Q: What does DFT (PBEsol) give for nickel in an interstitial position (Ni_i) in diamond-cubic Ge in Fd-3m (uncharged)?
A: The nearest-neighbor Ni–Ge distance (6 Ge atoms) is 2.42 Å.